Calculated properties

ZnIn2SnF6 (R-3, no. 148); r2SCAN; ab-plane effective electron mass 0.75 m0; electron effective mass along the c axis 0.33 m0
MgB12C2 (C2/c); r2SCAN; effective mass of electrons in the [101] direction 0.33 m0; effective electron mass in the b direction 0.36 m0; effective mass of electrons in the [10−1] direction 0.85 m0
Ti(SO4)2 (R3, no. 146); r2SCAN; ab-plane effective electron mass 28 m0; electron effective mass along the c axis 13 m0
Mg30NiVO32 (P4/mmm); r2SCAN+U; electron effective mass along the c axis 3.9 m0
BaHI3O9 (P2_1/c, no. 14); r2SCAN; electron effective mass at 8° from [10−1] 1.1 m0; effective electron mass in the b direction 2.3 m0; me* (20° from a*) 5.1 m0
LiTl4F5 (I4/m, no. 87); r2SCAN; ab-plane effective electron mass 0.36 m0; electron effective mass along the c axis 0.65 m0
Sr2YAlS5 (Cmc2_1, no. 36); r2SCAN; electron effective mass along a 0.32 m0; electron effective mass along the c axis 0.49 m0; effective electron mass in the b direction 1.6 m0
LiTlMgF6 (P4_2nm, no. 102); r2SCAN; ab-plane effective electron mass 0.76 m0; electron effective mass along the c axis 0.77 m0
Cs2SeO3 (P-3m1, no. 164); r2SCAN; ab-plane effective electron mass 2.7 m0; electron effective mass along the c axis 3.2 m0
BaIn2P2 (P6_3/mmc, no. 194); r2SCAN+rVV10; ab-plane effective electron mass 0.34 m0; electron effective mass along the c axis 0.75 m0
EuYF5 (C2/c, no. 15); r2SCAN; effective electron mass in the b direction 0.82 m0; me* (8° from a*) 0.87 m0; electron effective mass me* at 8° from c 1.3 m0
KAg2CrCl6 (R3, no. 146); r2SCAN+U+rVV10; ab-plane effective electron mass 8.7 m0; electron effective mass along the c axis 27 m0